Computed values

Calculations on the reaction [C4H9S]* + MoCl5 → Cl* + [C4H9S]MoCl4 at a full inhibitor layer of butanethiol (bound by BuSH → C4H9S* + ½ H2; 5.4 per nm²) on bare Pt(111) (1.67 nm² cell) with r2SCAN+rVV10 (remark: not checked against measurements) yield an energy of the adsorbed products relative to the separated reactants of -1.12 eV.
With transition-state theory on optB88-vdW//r2SCAN+rVV10, we obtain for the reaction MoH2(C5H5)* + H2 → MoH3(C5H5)* + H* (with that H on an atom that held the fragment) on amorphous Si3N4 with 4.3 NH2 and 4.3 NH per nm², carrying the product of N-H* + MoCp2H2 → N-MoH2(C5H5)* + CpH (1.16 nm² slab cell, gas phase at 10 Pa) (remark: not checked against measurements; includes a rearrangement of the surface; its edge-sharing tetrahedra may be unusually reactive; one patch of a glass that a learned potential made; the product can fall back, so it assumes a further step that takes 1 s; the slab has a lower form) a log10 of the net rate per site in s⁻¹ at 150 °C, for this reaction in the absence of competing ones of -12.4, a log10 of the net rate per site in s⁻¹ at 250 °C, for this reaction in the absence of competing ones of -12.1, a log10 of the net rate per site in s⁻¹ at 350 °C, for this reaction in the absence of competing ones of -11.9 and a log10 of the net rate per site in s⁻¹ at 450 °C, for this reaction in the absence of competing ones of -11.7.
Calculations on the reaction Ru(tmm)(CO)3 → Ru(tmm)(CO)2* + CO* (Ru(tmm)(CO)3 = tricarbonyl(trimethylenemethane)ruthenium) at a full inhibitor layer of dichlorodimethylsilane (bound by SiMe2Cl2 → SiC2H6Cl* + Cl*; 1.7 per nm²) on clean TiN(100) (1.78 nm² slab cell, gas phase at 10 Pa) with transition-state theory on optB88-vdW//r2SCAN+rVV10 (remark: not checked against measurements; a higher saddle may lie on the way; its electronic state is in doubt; no saddle was found; the products lie above the transition state; with estimated vibrations) yield a log10 of the forward turnover frequency in s⁻¹ at 250 °C, neglecting the reverse reaction of 2.1.
With rev-vdW-DF2//r2SCAN+rVV10, we obtain for bis(ethylbenzene)molybdenum adsorbed on a-MoO3 with 4.1 OH/nm² (Mo native oxide model) (simulation cell cross-section 1.46 nm²) (remark: not checked against measurements; one patch of a glass that a learned potential made) a molecular E_ads, negative for exothermic adsorption of -2.28 eV.
With r2SCAN+rVV10, we obtain for the reaction MoCl5 → MoCl4* + Cl* at a full inhibitor layer of butanethiol (bound by BuSH → C4H9S* + H*; 4.4 per nm²) on bare NiSi(010), in the setting Pnma, whose b is the shortest axis (1.13 nm² cell) (remark: not checked against measurements; other bonds change too; the slab has a lower form) an energy of the adsorbed products relative to the separated reactants of -0.89 eV.
Calculations on the reaction C4H11O2Si* + H2 → C4H12O2Si + H* at a full inhibitor layer of butyltrihydroxysilane (bound by Si(nBu)(OH)3 + H* → SiC4H11O2* + H2O; 2.8 per nm²) on amorphous SiO2 with 4.1 OH per nm² (1.45 nm² cell, gas at 10 Pa) with transition-state theory on rev-vdW-DF2//r2SCAN+rVV10 (remark: r2SCAN+rVV10 missed its lab check on layers' densities and losses; one patch of a glass that a learned potential made; the slab has a lower form) yield an Arrhenius activation energy of the surface reaction starting from the adsorbed state at 250 °C of 2.55 eV, a log10 of the rate constant from the adsorbed state in s⁻¹ at 250 °C of -14.3, a log10(k_−1/s⁻¹) for the reverse step at 250 °C of -3.5, an Arrhenius-form activation energy for release of the gaseous product from the surface at 250 °C of 1.22 eV, a log10 of the first-order rate constant for desorption of the gaseous product in s⁻¹ at 250 °C of 7.7 and a log10 of the reaction probability at 250 °C of -26.9.
With r2SCAN+rVV10, we obtain for the reaction C8H11O3Si* + H2O → C8H12O3Si + OH* at a full inhibitor layer of trimethoxy(phenyl)silane (bound by SiPh(OMe)3 + H* → SiC8H11O2* + CH4O; 2.5 per nm²) on amorphous HfO2 with 6.7 OH/nm² (simulation cell cross-section 1.19 nm²) (remark: an unconfirmed saddle; one patch of a glass that a learned potential made) a Bader net atomic charge of the reacting H at the saddle point of 0.64 e.
With transition-state theory on r2SCAN+rVV10, we obtain for tricarbonyl(trimethylenemethane)ruthenium adsorbed on a full inhibitor layer of 1,2,4-triazole (bound by triazole → C2H2N3* + ½ H2; 5.4 per nm²) on bare (111) face of copper (1.48 nm² slab cell, gas phase at 10 Pa) (remark: not checked against measurements; with estimated vibrations) a lg θ_eq for molecular adsorption at 250 °C, with no reactions considered of -10.1.
With transition-state theory on r2SCAN+rVV10, we obtain for the reaction C11H19O2* + H2 → Hthd + H* at a full inhibitor layer of 2,2,6,6-tetramethyl-3,5-heptanedione (enol) (bound by Hthd → C11H19O2* + ½ H2; 1.3 per nm²) on bare (110) face of tungsten (1.48 nm² slab cell, gas phase at 10 Pa) (remark: this method missed its lab check on layers' densities and losses) a log10 of the first-order rate constant for desorption of the gaseous product in s⁻¹ at 250 °C of -7.2 and a log10 of the reaction probability at 250 °C of -24.9.
Calculations on the reaction Ru(EtCp)2 → Ru(EtCp)* + EtCp* (Ru(EtCp)2 = bis(ethylcyclopentadienyl)ruthenium) on clean TiC(100) (simulation cell cross-section 1.21 nm²) with RPBE//r2SCAN+rVV10 (remark: not checked against measurements) yield a ΔE, separated reactants → adsorbed products, annealed surface of 1.32 eV.
With rev-vdW-DF2//r2SCAN+rVV10, we obtain for the reaction MoF6 → MoF4* + F* + F* at a full inhibitor layer of (dimethylamino)trimethylsilane (bound by SiMe3(NMe2) → SiC5H14N* + ½ H2; 2.0 per nm²) on bare Mo(110) (1.54 nm² cell) (remark: not checked against measurements; other bonds change too; the inhibitors move aside, over an unknown barrier) a ΔE‡ relative to the separated reactants of -2.76 eV and an energy of the adsorbed products relative to the separated reactants of -3.45 eV.
Calculations on the reaction RuCp2 → C10H9Ru* + H* (by C-H scission; RuCp2 = bis(cyclopentadienyl)ruthenium) at a full inhibitor layer of ethanol (bound by EtOH → C2H5O* + ½ H2; 5.7 per nm²) on bare (0001) face of ruthenium (simulation cell cross-section 1.57 nm²) with optB88-vdW//r2SCAN+rVV10 (remark: not checked against measurements; an unconfirmed saddle; the inhibitors move aside, over an unknown barrier) yield an activation barrier from the adsorbed state of 1.50 eV.
With optB88-vdW//r2SCAN+rVV10, we obtain for the reaction Ge-H* + MoOCl4 → Ge-MoOCl3* + HCl on Si0.5Ge0.5(100)-(2×1):H (1 H per dimer atom) (simulation cell cross-section 1.22 nm²) (remark: not checked against measurements; one random arrangement of the alloy) an energy of the adsorbed products relative to the separated reactants of -0.76 eV, an E(separated products) − E(separated reactants) of -0.50 eV and an E_des of the gaseous product of 0.25 eV.
Calculations on the reaction Ru(EtCp)2 → Ru(EtCp)* + EtCp* (Ru(EtCp)2 = bis(ethylcyclopentadienyl)ruthenium) on disordered RuO2 layer on Ru(0001), with 3.8 OH per nm² (a model of ruthenium's native oxide) (1.57 nm² cell) with r2SCAN+rVV10 (remark: not checked against measurements; one patch of a glass that a learned potential made) yield an energy of the adsorbed products relative to the separated reactants of 0.20 eV.
Calculations on the reaction MoCl5 → MoCl4* + Cl* at a full inhibitor layer of FC6H4NH2 (bound by FC6H4NH2 + OH* → C6H5NF* + H2O; 3.6 per nm²) on amorphous Al2O3 with 7.2 OH per nm² (1.11 nm² cell) with optB88-vdW//r2SCAN+rVV10 (remark: not checked against measurements; one patch of a glass that a learned potential made; the slab has a lower form) yield an energy of the adsorbed products relative to the separated reactants of 0.03 eV.
With rev-vdW-DF2//r2SCAN+rVV10, we obtain for the reaction N-H* + MoO2Cl2 → N-MoO2Cl* + HCl on θ-TaN(0001) (full NH layer at the lattice positions of the next N) (simulation cell cross-section 0.89 nm²) (remark: r2SCAN+rVV10 missed its lab check on barriers; crowded by its periodic images; its electronic state is in doubt; the adsorbed molecule is an ion) an activation barrier from the adsorbed state of 0.95 eV.